| formula | space group | functional | volume [Å³/atom] |
|---|---|---|---|
| Ba3MgN (barium magnesium nitride) | P63/mmc, No. 194 | r2SCAN | 39.2 |
| CsBaBiO4 (cesium barium bismuth oxide) | I4mm, No. 107 | r²SCANh | 18.4 |